DFT results

crystal & symmetry & system & functional & E$_{vac}$ − E$_{VBM}$ [eV] \\
\hline
orthorhombic ZnCd$_2$Te$_3$ & Imm2 & (010) surface plane, film 20.2 angstroms in thickness & HSE06@PBE & 5.56 \\